First-principles data

Ba2SrFe2PbO9 (space group P-3m1) by LAK (remark: doubtful: it includes the strain energy of another functional's geometry) => E$_{mix}$ (ref. Ba$_{3}$Fe$_{2}$PbO$_{9}$ and Sr$_{3}$Fe$_{2}$PbO$_{9}$, both P$\bar{3}$m1) -1.370 meV atom⁻¹